Rh(acac)2 adsorbed on Si-terminated MnP-type RhSi(011) (axes b < a < c) (acac: acetylacetonate) was studied in rev-vdW-DF2, where its d_min(Rh–Si), adsorbate Rh to surface Si equals 2.22 Å, its d_min(Rh_ads-Rh_surf) equals 2.67 Å, its d_min(O–Si), adsorbate O to surface Si equals 1.71 Å, its max. C-C bond length (adsorbate) equals 1.50 Å, its longest rhodium-oxygen bond length in the adsorbate equals 2.11 Å and its longest carbon-oxygen bond length in the adsorbate equals 1.33 Å.